{"formula": "W₂Mo", "case": "thin (101)-oriented layer, film thickness ~12 Å, {310}-oriented with respect to the parent cubic axes, Ta in place of the outermost W", "xc": "PBEsol", "average nearest-neighbor distance [angstrom]": 2.681, "thickness excluding van der Waals radii [angstrom]": 10.72, "nearest-neighbor distance between a substituted site and the rest of the film [angstrom]": 2.648}
{"formula": "D88 Zr₅Si₃", "case": "Bi at the Zr position (8-fold site), 3.33% Bi doping", "xc": "PBEsol", "average DOS within approximately ±0.4 eV of the Fermi level [states/eV per atom]": 0.566}
{"formula": "In5Ga3N8", "sg": "Pm", "xc": "DD-RSH-CAM", "calculated widest band gap in the vicinity of the Fermi level [eV]": 1.379, "calculated energy of the lowest unoccupied state relative to the highest occupied state [eV]": 1.379}
{"formula": "orthorhombic LaGe₅", "sg": "Immm, No. 71", "case": "Sn at the Ge position (10-fold site), 1 out of 20", "xc": "HSE06", "average DOS within approximately ±0.4 eV of the Fermi level [states/eV per atom]": 0.344}
{"formula": "orthorhombic LaSc₂Ga₄", "sg": "Immm, No. 71", "case": "(010)-oriented surface, 8.3 Å thick film", "xc": "r2SCAN", "calculated Eg [eV]": 0.0}
{"formula": "rhombohedral Pd₅Sn", "sg": "R32, No. 155", "case": "neutral Sn antisite on the Pd site (next to 10 Pd and 2 Sn), Sn-rich limit, 24-atom supercell", "xc": "HSE06", "remark": "doubtful: it includes the strain energy of another functional's geometry", "ΔEf [eV]": -1.8}
{"formula": "cubic Laves phase TbAl₂", "xc": "LDA", "average DOS within approximately ±0.4 eV of the Fermi level [states/eV per atom]": 2.994, "spin polarization ratio near the Fermi energy [%]": -82.62, "largest atomic spin magnetic moment [Bohr magnetons]": 5.926}
{"formula": "hexagonal Ca₅As₃", "sg": "P6₃/mcm, No. 193", "case": "Na at the Ca position (14-fold site), 1 out of 20", "xc": "MACE-MPA-0 (machine-learned potential)", "substitution energy E_sub [eV]": 0.5}
{"formula": "tetragonal CsAgBr₂", "sg": "P4/nmm, No. 129", "case": "(001)-oriented surface, 10.1 Å thick film", "xc": "MS-B86bl", "calculated minimum direct band gap [eV]": 2.681}
{"formula": "TiWCo3Al3", "sg": "P-4m2", "case": "neutral Co vacancy (next to 4 Al, 4 Co and 4 W), 32-atom cell", "xc": "PBEsol+DMFT", "largest long-lived d-shell local moment in the paramagnetic state [Bohr magnetons]": 0.591, "largest instantaneous d-shell magnetic moment [Bohr magnetons]": 1.661}
{"formula": "Sc7CoCl12", "sg": "R-3", "case": "neutral Co-on-Cl antisite (site 1 of 2), 40-atom cell, from the pure elements", "xc": "HSE06", "remark": "doubtful: it includes the strain energy of another functional's geometry", "ΔEf [eV]": 5.8}
{"formula": "hexagonal LaAuSi", "sg": "P6̄m2, No. 187", "case": "Y at the La position, 1 out of 8", "xc": "PBEsol", "average DOS within approximately ±0.4 eV of the Fermi level [states/eV per atom]": 0.675}
{"formula": "tetragonal SrRu₂SiP", "sg": "I4mm, No. 107", "case": "(100)-oriented surface, 8.2 Å thick film", "xc": "r2SCAN", "electron work function [eV]": 3.9}
{"formula": "ZnMoF6", "sg": "R-3", "case": "(11-20) surface, 10.4 Å film", "xc": "PBEsol", "net magnetic moment μ [μB/atom]": 0.2}
{"formula": "trigonal ThPtAl", "sg": "P31m, No. 157", "xc": "HSE12s", "average DOS within approximately ±0.4 eV of the Fermi level [states/eV per atom]": 0.396}
{"formula": "monoclinic Ga₂Al₂PSb₃", "sg": "Cm, No. 8", "case": "(010)-oriented surface, 8.4 Å thick film", "xc": "PBEsol", "calculated minimum direct band gap [eV]": 1.091}
{"formula": "tetragonal LaYBC₂", "sg": "I4mm, No. 107", "case": "(100)-oriented surface, 9.4 Å thick film", "xc": "HSE06", "calculated Eg [eV]": 0.0}
{"formula": "monoclinic Mo₅Ag", "sg": "P2/m, No. 10", "xc": "MACE-MPA-0 (machine-learned potential)", "volume [A^3/atom]": 16}
{"formula": "tetragonal MgRh₂NiN", "sg": "P4/mmm, No. 123", "case": "neutral Mg monovacancy, 30-atom cell, μi = μi(pure element)", "xc": "PBEsol", "ΔEf [eV]": 2.7}
{"formula": "monoclinic PbSnSTe", "sg": "P2₁/m, No. 11", "case": "(010)-oriented surface, 8.6 Å thick film", "xc": "PET-MAD-S 1.6 (machine-learned potential)", "surface energy [J/m²]": 0.2}
{"formula": "orthorhombic Ca₃AgAu₂PSb₂", "sg": "Amm2, No. 38", "xc": "r2SCAN", "calculated Eg [eV]": 0.0}
{"formula": "CoPd", "sg": "P-6m2", "case": "(11-20) surface, 6.6 Å film", "xc": "HSE12s", "remark": "doubtful: the cells may be in different spin or electronic states, so their differences needn't come from the stated change", "average DOS within approximately ±0.2 eV of the Fermi level [states/eV per atom]": 0.212, "spin polarization ratio near the Fermi energy [%]": 30.47}
{"formula": "Ca2WO5", "sg": "C2", "xc": "PBEsol", "bulk modulus B [GPa]": 87}
{"formula": "hexagonal HfZrMoN₃", "sg": "P6₃mc, No. 186", "xc": "HSE12s", "average DOS within approximately ±0.4 eV of the Fermi level [states/eV per atom]": 0.414}